Simulation summary

RPBE//r2SCAN+rVV10 gives the ligand transfer F* + AlCl(CH3)2 → Cl* + AlF(CH3)2, which hands Cl to a top Zn atom (originally bonded to 5 F; already with 1 Cl in place of as many F) on ZnF2 surface with (110) orientation (1.65 nm² cell) (remark: not checked against measurements; other bonds change too; the product has a lower form) a reaction energy (from the separated reactants to the separated products) of 0.45 eV and a desorption energy of the gaseous product of 0.36 eV.
rev-vdW-DF2 gives the CH3CCH3* → CH3CCH2* + H* step on a η2-CuAl(001) slab with Al/Cu termination, Miller indices referred to axes b < c < a (remark: not checked against measurements) a reaction energy (each species adsorbed separately) of 0.19 eV.
RPBE//rev-vdW-DF2 gives the dissociation of adsorbed cyclo[CH(SiCl3)CHCHCHCH] into adsorbed cyclo[CH(SiCl2)CHCHCHCH] and adsorbed Cl on the Si-terminated (210) surface of HfSi (cell axes ordered b < c < a) (remark: not checked against measurements) a reaction energy (each species adsorbed separately) of -1.72 eV.
r2SCAN on r2SCAN+rVV10 geometries predicts that the reaction Ta-O + CH3OH → Ta-OCH3 + H-O of one molecule with one Ta-O bond in glassy Ta2O5 (at one 1.84 Å bond picked as typical, with the attacked Ta bonded to 6 O, and the leaving O to 2 Ta at an angle of 145° to the bond) (remark: the same calculation in r2SCAN+rVV10 missed its lab check on reaction energies; a learned potential made the glass; other bonds change too; the search is unsure in glasses with a metal; the attacked bond doesn't fully break; includes a lasting rearrangement of the glass) has a reaction energy (from the free gas and the empty glass, negative if favourable) of 1.40 eV.
r2SCAN+rVV10 gives the reaction Si-O + HBr → Si-Br + H-O of one molecule with one Si-O bond in Si28B6P4O75 glass (a borophosphosilicate with Si, B and P in the atomic proportions 14:3:2) (at one 1.6 Å bond picked for a low product, with the attacked Si bonded to 4 O, and the leaving O to 1 B and 1 Si at an angle of 140° to the bond) (remark: this method missed its lab check on reaction energies; the glass is a bond-switching model) a reaction energy (from the free gas and the empty glass, negative if favourable) of -0.19 eV.
optB88-vdW//rev-vdW-DF2 predicts that CH2N* → HCN* + H* on Al-terminated θ-CuAl2(001) with 8.2 N/nm² preadsorbed (1.46 nm² cell) (remark: not checked against measurements; the surface itself rearranges; the layer rearranges into a higher form than its reference, and a lower one may exist; the layer rearranges into a lower form than its reference; the layer has a lower arrangement that the search missed; the search may have missed a lower arrangement of the layer; may include a further rebuilding of the surface) has a reaction energy (each species adsorbed separately) of 0.60 eV.
RPBE//r2SCAN+rVV10 predicts that the reaction O-Zr(C5H5)(NMe2)2* + OH → O-Zr(C5H5)(NMe2)(OH)* + NMe2 (ligand's substitution by a radical; following O-H* + ZrCp(NMe2)3 → O-Zr(C5H5)(NMe2)2* + HNMe2; the grafted Zr is bonded to one O of the surface) on silanol-terminated SiO2(101) in the α-cristobalite structure, α_OH = 4.9 OH/nm² (single silanols only) (1.63 nm² cell) (remark: not checked against measurements) has a reaction energy (from the separated reactants to the separated products) of -2.05 eV.
r2SCAN on r2SCAN+rVV10 geometries gives the reaction Na-O + HF → Na-F + H-O of one molecule with one Na-O bond in glassy Na2Si2O5 (at one 2.23 Å bond picked as typical, with the attacked Na bonded to 5 O, and the leaving O to 1 Si and 3 Na at angles of 97°, 97° and 134° to the bond) (remark: the same calculation in r2SCAN+rVV10 missed its lab check on reaction energies; a learned potential made the glass; other bonds change too; the search is unsure in glasses with a metal; the molecule falls apart with no barrier; the attacked bond doesn't fully break) a reaction energy (from the free gas and the empty glass, negative if favourable) of -0.87 eV.
RPBE//rev-vdW-DF2 gives the reaction SiH4* → SiH3* + H* on Si-terminated IrSi(011) (axes b < a < c) precovered with 2.5 CH2CHCH2 per nm² (1.57 nm² cell) (remark: not checked against measurements) a reaction energy (each species adsorbed separately) of -1.39 eV.
HSE06-D3(BJ)//r2SCAN+rVV10 predicts that the etch step (*O)(*Si)(*SiF)SiF + F2(g) → (*O)(*Si)SiF2 + *SiF2 (F2 breaking the Si-Si dimer bond; O inserted in one of its back bonds) on F-Si(100) surface (2×1, 1 F on each dimer atom) (1.18 nm² cell) (remark: not checked against measurements) has a reaction energy (from the separated reactants to the product) of -8.62 eV.
RPBE//rev-vdW-DF2 gives the bond scission of adsorbed SiH2OH that gives SiH2* and OH* on the Si-terminated (110) surface of Mo5Si3 (remark: not checked against measurements) a reaction energy (each species adsorbed separately) of 0.47 eV.
r2SCAN+rVV10//rev-vdW-DF2 gives C2H2* splitting into 2 CH* on Si-terminated Mo3Si(110) precovered with 17.7 Si per nm² (1.35 nm² cell) (remark: not checked against measurements; the surface itself rearranges; an adsorbed state may be short-lived; the search may have missed a lower arrangement of the layer) a reaction energy (each species adsorbed separately) of -0.43 eV.